Calculated properties

When a Ru atom (in O4Ru; bonded to 4 O) of reacted RuO4 (inserted into a surface Si-Si bond) on bare Si(100) p(2×2) surface with tilted dimers (surface coverage 0.85 nm⁻²) is calculated with PBEsol ΔSCF on r²SCAN+rVV10 geometries (remark: not checked against measurements; other products may be lower; less sure, as electrons probably drifted into a level that the hole pulls down; about the mean of a spin-split line; less sure for a transition metal in a compound), the Ru 3d5/2 BE shift from Ru with 4 bonded O neighbors in RuO₄ vapor is -9.42 eV.
We ran RPBE ΔSCF on r²SCAN+rVV10 geometries on a Ru atom (bonded to 4 C, and to 2 Si and 2 Ti of the surface) of intact adsorbed RuCp2 on bare C54-TiSi2(001) (coverage 0.64 per nm²) (remark: not checked against measurements; the thin slab distorts; the surface is metastable, as it has a lower form; partly dissociated, with a bond stretched by over 18%; a bond of the surface opens; less sure for a transition metal in a compound) and found that its core-level Ru 3d5/2 binding-energy shift (relative to Ru bonded to 10 C in gaseous RuCp2, after adding the adsorbate-free surface's work function) is -2.76 eV.